Simulation summary

Compound & Functional & Result \\
\hline
H-Si-NH-Si(O)-Cl surface dimer at −1% strain & DFT-PBE & strain and steric energy 0.81 eV per dimer; ionisation energy 4.75 eV \\
sulfur-bridged dimer HS–Si(O)–S–Si–Cl & DFT-PBE & strain and steric energy 1.61 eV per dimer; ionisation energy 5.19 eV \\
dimerized surface with H2N–Si–Si(CH2)–Br units at an applied strain of +1.5% & DFT-PBE & strain and steric energy 1.06 eV per dimer; ionisation energy 4.61 eV \\
surface of HO–Si–CH2–Si(O)(O)–NH2 dimers subjected to a strain of −1% & DFT-PBE & strain and steric energy 0.75 eV per dimer \\
H–Si–Si–Cl dimers at +1% strain & DFT-PBE & strain and steric energy 0.04 eV per dimer; ionisation energy 5.26 eV \\
H3CO–Si–Si–Cl dimer with O inserted into the dimer bond & DFT-PBE & strain and steric energy 0.11 eV per dimer \\
H2N–Si(O)–Si–OCH3 dimers at +1% strain & DFT-PBE & strain and steric energy 0.85 eV per dimer; ionisation energy 4.03 eV \\
+1% strained surface of Cl–Si–NH–Si–CH3 dimers & DFT-PBE & strain and steric energy 0.60 eV per dimer; ionisation energy 4.38 eV \\
F–Si–O–Si(O)–F dimers at +1% strain & DFT-PBE & strain and steric energy 0.43 eV per dimer; ionisation energy 6.42 eV \\
NH-bridged silicon dimer terminated by H2N (left) and F (right) & DFT-PBE & strain and steric energy -0.09 eV per dimer; ionisation energy 4.44 eV \\
Si–Si dimer doubly occupied by chlorine (one atom on each side) & DFT-PBE & strain and steric energy 0.13 eV per dimer; ionisation energy 5.67 eV \\
+0.5% strained H-Si(NH)-O-Si-CN dimer & DFT-PBE & strain and steric energy 1.04 eV per dimer; ionisation energy 6.42 eV \\
Si dimer terminated by H on the left atom and F on the right at a strain of +0.5% & DFT-PBE & strain and steric energy 0.13 eV per dimer; ionisation energy 5.48 eV \\
H3C–Si–Si–CH3 dimers at +2% strain & DFT-PBE & strain and steric energy 0.23 eV per dimer; ionisation energy 3.67 eV \\
H3C-Si(O)-Si-Br dimer structure (ε = +1.5%) & DFT-PBE & strain and steric energy 0.91 eV per dimer \\
NC–Si–Si(O)–CN dimer structure (applied strain: +1%) & DFT-PBE & strain and steric energy 1.44 eV per dimer; ionisation energy 8.21 eV \\
NC–Si–Si–H dimer with S inserted into the dimer bond & DFT-PBE & strain and steric energy 0.41 eV per dimer; ionisation energy 6.98 eV \\
H–Si–O–Si(CH2)(O)–F dimers & DFT-PBE & strain and steric energy 1.38 eV per dimer; ionisation energy 5.41 eV \\
F–Si–CH2–Si–Cl dimers & DFT-PBE & strain and steric energy 0.57 eV per dimer; ionisation energy 5.43 eV \\
F–Si(O)–Si(O)(O)–H dimers at −1% strain & DFT-PBE & strain and steric energy 1.90 eV per dimer; ionisation energy 5.42 eV \\
NC–Si(O)–NH–Si–Br dimer on a surface strained by +1% & DFT-PBE & strain and steric energy 0.99 eV per dimer; ionisation energy 6.44 eV \\
H3C–Si(O)–O–Si(O)(O)–NH2 dimer on a +0.5% strained surface & DFT-PBE & strain and steric energy 0.98 eV per dimer; ionisation energy 4.01 eV \\
H2P-Si(O)-Si-F dimer structure (ε = −0.3%) & DFT-PBE & strain and steric energy 1.16 eV per dimer; ionisation energy 5.17 eV \\
H3C-Si(O)-Si-NH2 dimer structure at ε = +0.72% & DFT-PBE & strain and steric energy 1.06 eV per dimer; ionisation energy 3.98 eV \\